Crystal & Case & Functional & Remark & Result \\
\hline
clean W(110) surface & Sn atom (bonded to 4 W of the surface) of reacted SnCl4 (split into Sn (on W) and 4 × Cl (on W)), coverage 0.88 per nm² & r²SCAN ΔSCF on r²SCAN+rVV10 geometries & its lab check passed, but had no case like this; its calibration, in a metal, may not carry over; other products may be lower & Sn 3d5/2 BE (vs. E_F, one-point calibration to experiment) 484.04 eV \\
bare rutile-phase SnO₂ (110) substrate & surface Sn atom (bonded to 5 O, and to O of the adsorbate; 1.4 Å below the adsorbate-free surface's top heavy atom; one of 2 alike) beside reacted acetylacetone (enol) (split into C5H7O2 (on Sn) and H (on O)), coverage 0.78 per nm² & HSE06 ΔSCF on r²SCAN+rVV10 geometries & its lab check passed, but had no case like this; its calibration, in a metal, may not carry over; other products may be lower & binding energy E_b of the tin 3d5/2 level with respect to the vacuum level of the surface without adsorbates (calibrated to one measured line) 493.40 eV \\